First-principles data

## trigonal BiSrAsO6 (P312), -2.4% (0001) biaxial strain
DFT-HSE06 results
frequency of the lowest Γ-point optical mode (negative values denote imaginary frequencies): 114.4 cm⁻¹

## Cu5Ge (R32)
HSEsol results
frequency of the lowest Γ-point optical mode (negative values denote imaginary frequencies): 102.4 cm⁻¹

## BaSrCa2O2Te2 (P3m1), +3.6% biaxial strain in the (0001) plane, other dimensions held
DFT-PBEsol results
frequency of the lowest Γ-point optical mode (negative values denote imaginary frequencies): 35.66 cm⁻¹
average ε∞: 4.649
directionally averaged long-wavelength refractive index: 2.156
optical anisotropy Δn (ne − no): -0.031

## orthorhombic SnSi4C (Imm2), at a pressure of 12 GPa
DFT-PBEsol results
frequency of the lowest Γ-point optical mode (negative values denote imaginary frequencies): 57.88 cm⁻¹

## trigonal BeSrSbH (P3m1), ε_[0001] = +3%, uniaxial
DFT (LDA) results
frequency of the lowest Γ-point optical mode (negative values denote imaginary frequencies): 123.9 cm⁻¹

## CuGa3As2Te2 (P-4m2), +1% biaxial strain in the (110) plane, other dimensions held
DFT-PBEsol results
frequency of the lowest Γ-point optical mode (negative values denote imaginary frequencies): 49.12 cm⁻¹

## orthorhombic Pd2V (Immm), -2.4% uniaxial deformation along [001], cell otherwise fixed
PET-MAD-S 1.6 (machine-learned potential) results
frequency of the lowest Γ-point optical mode (negative values denote imaginary frequencies): 143.0 cm⁻¹

## In2ZrF6 (C2/m)
DFT-PBEsol results
frequency of the lowest Γ-point optical mode (negative values denote imaginary frequencies): 34.02 cm⁻¹
average ε∞: 3.340
directionally averaged long-wavelength refractive index: 1.828